Calculated properties

GaSnF5 [C2/c], Bi at the Sn position (Bi_Sn), 1 of 4 replaced; DFT-r2SCAN; net spin magnetic moment per cell 1 μ_B; maximum local spin moment 0.355 μ_B
TiBaO3 [C2221], Cs at the Ba position (Cs_Ba) (site 1 of 2), 1 of 6 replaced; SOGGA; net spin magnetic moment per cell 1 μ_B; maximum local spin moment 0.462 μ_B
beta-TaBiO4, Ni at the Ta position (Ni_Ta) (site 1 of 2), 1 of 4 replaced; DFT-PBEsol; net spin magnetic moment per cell 0.945 μ_B; maximum local spin moment 0.194 μ_B
NbAlBa2O6 [P4/mmm], neutral Nb vacancy (V_Nb), supercell of 40 atoms; r2SCAN-L; net spin magnetic moment per cell 5 μ_B; maximum local spin moment 0.534 μ_B
Ga4Al3As7 [C2], neutral Ga vacancy (site 1 of 2), 28-atom cell; DFT-PBEsol (remark: doubtful: the moment doesn't fit the electron count, so bands are partly filled on this k-mesh); net spin magnetic moment per cell 0.544 μ_B; maximum local spin moment 0.072 μ_B
CuCaF5 [C2/c], Na at the Ca position (Na_Ca), 1 of 4 replaced; DFT-r2SCAN (remark: not the ground state); net spin magnetic moment per cell 7 μ_B; maximum local spin moment 1.124 μ_B
Cu2KRb3P2 [Pm], neutral Rb vacancy (V_Rb) (site 2 of 3), supercell of 32 atoms; DFT-HSE06 (remark: doubtful); net spin magnetic moment per cell 1 μ_B
MnRb2Se2 [Ibam], neutral Rb vacancy (V_Rb), supercell of 30 atoms; DFT-PBEsol (remark: not the ground state); net spin magnetic moment per cell 29 μ_B; maximum local spin moment 4.192 μ_B
SnRhZrLi [F-43m], neutral Rh vacancy (V_Rh), supercell of 32 atoms; SOGGA11 (remark: doubtful); net spin magnetic moment per cell 0.000 μ_B; maximum local spin moment 0.000 μ_B
wolframite-type TaScO4 [P2/c], Li at the Sc position (Li_Sc), 1 of 4 replaced; DFT (LDA) (remark: doubtful: the run may have ended in a false, metastable or unconverged electronic or spin state); net spin magnetic moment per cell 2 μ_B
chalcopyrite MgSiAs2, Rh at the Mg position (Rh_Mg), 1 of 16 replaced; DFT-r2SCAN; net spin magnetic moment per cell 1 μ_B; maximum local spin moment 0.452 μ_B
AlPtCoTi [R3m], neutral Ti vacancy (V_Ti), supercell of 32 atoms; r2SCAN+rVV10 (remark: doubtful: the moment doesn't fit the electron count, so bands are partly filled on this k-mesh); net spin magnetic moment per cell 0.963 μ_B; maximum local spin moment 1.732 μ_B
kesterite Cu2ZnSnSe4 [I-4], Ni substituting for Sn, 1 in 5; DFT-PBEsol (remark: doubtful: the moment doesn't fit the electron count, so bands are partly filled on this k-mesh); net spin magnetic moment per cell 1.186 μ_B; maximum local spin moment 0.643 μ_B
CsRb2OsO4 [I-4m2], Ru substituting for Os, 1 in 4; r2SCAN+D3(BJ); net spin magnetic moment per cell 4 μ_B; maximum local spin moment 1.019 μ_B
HfY2MgO6 [R3], neutral Mg antisite on the Hf site (Mg_Hf), supercell of 40 atoms; DFT (LDA); net spin magnetic moment per cell 1.999 μ_B; maximum local spin moment 0.180 μ_B
stannite Cu2HgSiTe4 [I-42m], Pb substituting for Hg, 1 in 4; DFT-r2SCAN; net spin magnetic moment per cell 0.000 μ_B; maximum local spin moment 0.000 μ_B
monoclinic MoZnO4, vanadium at the Zn position, 1 of 4 replaced; DFT-r2SCAN; net spin magnetic moment per cell 3 μ_B; maximum local spin moment 1.866 μ_B
Rb2PoBr6 [Fm-3m], In at the Po position (In_Po), 1 of 4 replaced; DD-RSH-CAM (remark: doubtful); net spin magnetic moment per cell 1 μ_B
ReCa2LiO6 [C2/m], neutral Li vacancy (V_Li), supercell of 40 atoms; DFT-HSE06; net spin magnetic moment per cell 1 μ_B; maximum local spin moment 0.079 μ_B
TiCu3LiTe4 [P-43m], Cd at the Li position (Cd_Li), 1 of 4 replaced; DFT (LDA); net spin magnetic moment per cell 0.981 μ_B; maximum local spin moment 0.160 μ_B
Sn5GaMn6Zr [P-6m2], neutral Sn vacancy (V_Sn) (site 1 of 4), supercell of 39 atoms; BEEF-vdW (remark: doubtful); net spin magnetic moment per cell 45.36 μ_B
K2NaCuF6 [Fm-3m], Hg substituting for Cu, 1 in 4; DFT-r2SCAN; net spin magnetic moment per cell 7 μ_B; maximum local spin moment 1.153 μ_B
Li2TaO3 [C2/m], neutral Li vacancy (site 3 of 3), 36-atom cell; WC (remark: doubtful: the moment doesn't fit the electron count, so bands are partly filled on this k-mesh); net spin magnetic moment per cell 0.808 μ_B; maximum local spin moment 0.132 μ_B
In6N4PAs [P3m1], neutral As-on-In antisite (site 5 of 6), 36-atom cell; DFT-r2SCAN (remark: doubtful); net spin magnetic moment per cell 0.315 μ_B; maximum local spin moment 0.051 μ_B